[ωB97X-D3(BJ)] formation of PtH(GeH3)Cl2(CO)2 from PtCl2(CO)2 and GeH4 by gas-phase oxidative addition: Ge-H distance (broken bond, in the product) = 2.81 Å, Ge-H Mayer bond order (broken bond, in the product) = 0.05, Pt-Ge distance (new bond in the product) = 2.44 Å, Pt-Ge Mayer bond order (new bond in the product) = 0.70, Pt-H distance (new bond in the product) = 1.56 Å, Pt-H Mayer bond order (new bond in the product) = 0.78